Simulation summary

Hg2Li (P6_222), (0001) face | r2SCAN | E_vac − E_F 3.83 eV
γ′-gallium selenide (R-3m) | HSE06 | calculated band gap 2.13 eV; vs observed: GaSe (layered): band gap = 2.05 eV
NaCl-type ThGe | r2SCAN, for the best-conducting or the mean polarisation (remark: above a zero of ε1 at 0.21 eV that is too damped to count) | lowest plasmon resonance energy (max-conductivity or avg. polarization) 11.40 eV
barium hexafluoroantimonate (P-1) | r2SCAN | high-frequency dielectric constant ε_∞ 2.22
ScYCa4N4 (P-3m1), spin-orbit: if heavy | r2SCAN | 300 K resistivity of 8-nm-wide square nanowires from r2SCAN, corrected for spin-orbit interaction where applicable 25.7 μΩ-cm | electron–phonon resistivity ρ_e-ph at 300 K times mass density 24.0 μΩ cm g/cm³
Ru3Sn4Sb3 (Im-3m) | r2SCAN | E_f -0.20 eV atom⁻¹
BaK3Si8 (P6/mmm) | r2SCAN | variation of reflectance R with polarisation at 633 nm 15 points | a* − b* 35
La3In5O12 (Ia-3d) | HSE06 | E_f -2.33 eV atom⁻¹
calcium fluoroberyllate (I4_1/a), temperature: 300 | HSE06 | lattice thermal conductivity along the c axis at 300 K (BTE, HSE06) 3.00 W/m·K
Zn2I5Cl (P21/m) | r2SCANh, of the electrons alone, at long wavelengths | birefringence δ 0.199 | n 1.962
tetragonal zinc phosphide, temperature: 300 | Boltzmann equation in PET-MAD, on a structure that the potential relaxed and DFT didn't | κ_C/(κ_P + κ_C) at 300 K (phonon BTE, ML potential) 56.00 % | τ_4ph⁻¹/τ_tot⁻¹ for heat-carrying phonons at T = 300 K (machine-learned potential, Boltzmann equation) 21.0 % | MLIP-BTE mean free path Λ_50 at 50% thermal conductivity accumulation at 300 K 1.2 nm | lattice thermal conductivity along the a axis at 300 K from the Boltzmann transport equation with a machine learning interatomic potential 0.84 W/m·K | lattice contribution to the thermal conductivity along b at 300 K (Boltzmann transport, ML interatomic potential) 0.84 W/m·K | κ_ph ∥ c (300 K, BTE, ML potential) 0.57 W/m·K
Al3Pd4Mg (I4/mmm) | r2SCAN, from the optical spectrum | conduction-electron plasma energy 7.76 eV